Simulation summary

Compound, Symmetry, Case, Method, Result
NaTaN₂, "R-3m, no. 166", -, r2SCAN, theoretical minimum vertical gap between the valence and conduction bands 2.21 eV
PbBi2Ta2O9, Fmm2, -, "r2SCAN, of the electrons alone, at long wavelengths", refr. index 2.350; birefringence Δn 0.047
NaLi₂Sb, "Imm2, no. 44", -, r2SCAN, optical dielectric constant 8.02; lowest zone-centre optical mode frequency 21 1/cm; highest zone-centre vibrational frequency including the LO shift 354 1/cm; mean infrared-active phonon frequency 28 1/cm
Th₂Pb, "I4/mcm, no. 140", -, r2SCAN with the coupling to phonons, linear specific heat coefficient at the r2SCAN level 6.76 mJ/(mol K²)
AlC2N3Te, Pmmn, -, r2SCAN+rVV10, V/N 18.9 Å³ per atom
Cs2SnICl5, I4mm, -, r2SCAN+rVV10, theoretical density 3.85 g/cm3; cohesive energy per atom 3.18 eV/atom
yttrium orthovanadate, "I4₁/amd, no. 141", "temperature: 300, grain: 20", "Boltzmann equation in PET-MAD, on a structure that the potential relaxed and DFT didn't", "κ_C/(κ_P + κ_C) at 300 K (phonon BTE, ML potential) 5 %; τ_4ph⁻¹/τ_tot⁻¹ for heat-carrying phonons at T = 300 K (machine-learned potential, Boltzmann equation) 9 %; Λ_50 at 300 K (phonon BTE, MLIP) 23.9 nm; mean phonon thermal conductivity κ_ph at 300 K and 20 nm grain size from the Boltzmann transport equation with a machine-learned interatomic potential 4.49 W/(m·K)"
La2Ni2I, Ama2, -, "phonons alone in PBEsol, at 300 K", electron mean free path at 300 K 3.1 nm